| formula | symmetry | system | theory | result |
|---|---|---|---|---|
| Gd2SiWO8 | I-4 | - | PET-OMat-S (machine-learned potential) | average volume per atom 12.4 A^3/atom |
| ordered In0.5Ga0.375Al0.125N | P-4 | +1% isotropic strain within the (001) plane | MACE-MPA-0 (machine-learned potential) | strain energy per atom 1.230 meV atom⁻¹; average in-plane stress (tensile positive) 1.441 GPa |